Computed values

## methylated amorphous SiO2 with 2.8 Si-CH3/nm² and 1.4 OH/nm² (model of SiOCH), reaction Mo(cht)(CO)3 → Mo(cht)(CO)2* + CO (Mo(cht)(CO)3 = tricarbonyl(cycloheptatriene)molybdenum), surface cell area 1.45 nm²
r2SCAN+rVV10 results
remark: this method missed its lab check on barriers; one patch of a glass that a learned potential made; the slab may have a lower form
activation energy from the adsorbed state: 1.74 eV
apparent barrier (transition state vs. separated reactants): 0.92 eV

## Si(100)-(2×1), with one H on each dimer atom, etch step (*Si)2(*SiH)GeF + HF(g) + H2O(g) → (*Si)2GeF2 + *SiH2 + H2O(g) (HF breaking the Ge-Si dimer bond, with H2O as the proton's relay; Ge in place of the reacting Si atom), 1.18 nm² cell
RPBE//r2SCAN+rVV10 results
remark: r2SCAN+rVV10 missed its lab check on barriers
activation barrier relative to the adsorbed state: 1.84 eV
energy of the transition state relative to the isolated reactants: 1.43 eV
ETS − E_products(ads): 1.59 eV